formula & space group & functional & average volume per atom [Å³ per atom] \\
\hline
rhombohedral Cu₂Ni₁₅Sr₂ & R-3m & r²SCAN & 12.9 \\
monoclinic Br₄TiZr & Cm & r2SCAN+U+rVV10 & 25.5 \\
NiICl4 & C2/c & r2SCAN+U+rVV10 & 26.3 \\
MnCo5Ga2 & I4/mmm & r²SCAN & 11.6 \\
Ba3Al2Si4 & C2/m & r²SCAN & 26.2 \\
tetragonal Al₅SrY₄ & P4/mmm & r²SCAN & 24.6 \\
PrFeSi & P4/nmm & r²SCAN & 20.1 \\
tetragonal CuPt₉Sn₂ & P4/mmm & r²SCAN & 15.7 \\
Ag6In2Al & C2/c & r²SCAN & 18.4 \\
beta-NaFeO2-type InLiSe₂ & - & r2SCAN+rVV10 & 25.9 \\
monoclinic Co₃Ni₇ & C2/m & r²SCAN & 10.6 \\
BaPdPtO6 & P312 & r²SCAN & 15.2 \\
monoclinic O₆Rb₂RhTl₂ & C2/m & r²SCAN & 16.9 \\
RbMnTe2 & I-4m2 & r2SCAN+rVV10 & 34.5 \\
rhombohedral Cl₆K₂MnZn & R-3 & r2SCAN+U & 24.2 \\
Ta6Co7 & R-3m & r²SCAN & 13.5 \\
tetragonal Cd₂Cl₇CsRb₂ & I4/mmm & r2SCAN+rVV10 & 29.8 \\
Cs3Ag2PuBr9 & P-3m1 & r2SCAN+U & 35.5 \\
monoclinic CeK₂Sc₂Se₆ & C2/m & r2SCAN+rVV10 & 29.0 \\
La3CBr5 & P-1 & r2SCAN+rVV10 & 31.8 \\
orthorhombic Bi₂Co₂Hf₇ & Imm2 & r²SCAN & 20.9 \\
CsNbSeS2 & P-1 & r2SCAN+rVV10 & 29.8 \\
BaAg2SiTe2S2 & C2 & r2SCAN+rVV10 & 26.9 \\
orthorhombic Ag₂AuBaZn & Imm2 & r²SCAN & 24.0 \\
orthorhombic Mn₂O₅P & Pnma & r2SCAN+U & 12.0 \\
triclinic C₁₂H₈ClFN₄O₇ & P-1 & r2SCAN+rVV10 & 10.3 \\
Y4PtGa3 & Pmm2 & r²SCAN & 23.4 \\
Sr2ZnPN & P21/m & r²SCAN & 21.7 \\
tetragonal AgDyTe₂ & P-42₁m & r2SCAN+rVV10 & 29.0 \\
rhombohedral CoGa₂Mn₃V₂ & R3m & r²SCAN & 13.4 \\
BaS3O9 & P21 & r²SCAN & 15.8 \\
B2 CdSc & - & r²SCAN & 21.8 \\